DFT results

1. CdAg5 [P4/mmm]: PET-OMAD-S (machine-learned potential) volume 17 Å³/atom
2. CrPdFe4 [#216]: r²SCAN volume 13 Å³/atom
3. MgHgTe2 [#156]: r²SCAN volume 35 Å³/atom
4. Sc2GaN3 [#164], under biaxial strain of -1% in the (0001) plane: r²SCAN volume 11 Å³/atom
5. TiNiB4 [Cmmm]: PBEsol volume 8 Å³/atom
6. AgGa2AsTe2 [#119]: vdW-DF2 volume 32 Å³/atom
7. CsKCdO2 [#12]: r²SCAN volume 23 Å³/atom
8. BeCdSn2Sb3As [Cm]: PBEsol volume 29 Å³/atom